[BEEF-vdW + harmonic transition-state theory on rescaled rev-vdW-DF2 geometries and vibrations] outward migration of oxygen at the Al/Ru-terminated (110) surface of RuAl, weakest-bound O_ads of 4 per cell (5.3 atoms nm⁻²), starting 2.15–4.3 Å below the surface and ending in the first 2.15 Å below it, both at minimum-energy sites, coadsorbates staying on the surface (remark: not checked against measurements): log10 of the rate constant in s⁻¹ (200 °C) = 1.5, log10 of the rate constant in s⁻¹ (300 °C) = 3.5, log10 of the rate constant in s⁻¹ (400 °C) = 5.0
[HSE06 on r²SCAN+rVV10 geometries] GaN:Zn,Ti (8.33 and 8.33 cat%, respectively), layered hexagonal structure with the layers fixed flat, Ga40Zn4Ti4N48 SQS supercell, one configuration, coherent with wurtzite (0001) at 0% biaxial strain (remark: this method missed its lab check): computed band gap (counting any defect levels) = 2.94 eV